First-principles data

ordered Zr2N2Te0.5Se0.5 [C2/m] by DFT-PBEsol -> ΔHf -1.65 eV per atom